First-principles data

Formula & Symmetry & System & Theory & Cohesive energy [eV per atom] & observed \\
\hline
ScCl$_{3}$ & R-3, No. 148 & using the r2SCAN-rVV10 relaxed structure & RPA & 4.25 & cohesive energy = 4.45 eV per atom (heats of formation) \\
Ca2MgSi2O7 & P-421m & - & r2SCAN+rVV10 & 6.25 & - \\
zircon (ZrSiO$_{4}$) & - & - & r2SCAN meta-GGA & 7.04 & - \\
tolbachite (CuCl$_{2}$) & C2/m, No. 12 & - & r2SCAN+rVV10 & 3.06 & cohesive energy = 192.4 kcal/mol, or 2.781 eV per atom (298 K) \\
c-BN & - & - & r2SCAN meta-GGA & 6.81 & cohesive energy = 6.7 eV per atom (zincblende) \\
FeSi-type OsSi & P213 & - & r2SCAN meta-GGA & 6.77 & - \\
Cs$_{3}$Bi$_{2}$I$_{6}$Cl$_{3}$ & P-3m1, No. 164 & - & r2SCAN meta-GGA & 2.60 & - \\
PbFe$_{12}$O$_{19}$ & P6$_{3}$/mmc, No. 194 & - & r2SCAN+rVV10 & 5.32 & - \\